DFT results

[r2SCAN+D3(BJ)] Ga2 O6 Si1 Zn1 (space group #87): hole mass (harmonic mean over directions) = 1.739 m_e
[revPBE] orthorhombic tridymite (SiO2) (space group #20) (remark: doubtful): hole mass (harmonic mean over directions) = 2.401 m_e
[LDA+U] scandium chloride (ScCl3), sheet (remark: doubtful): hole mass (harmonic mean over directions) = 0.736 m_e
[PBEsol] indium aluminum antimonide (InAlSb2) (space group #160), -2% uniaxial strain along [0001] (remark: doubtful: the gap is so narrow that the bands may be inverted): hole mass (harmonic mean over directions) = 0.052 m_e